MnFeCo in I4mm, +2% uniaxial strain along [100]; WC; calculated electronic band gap 0.00 eV
Ti2Mo3Ni in P3m1, at 2.5 GPa; revPBE; calculated electronic band gap 0.00 eV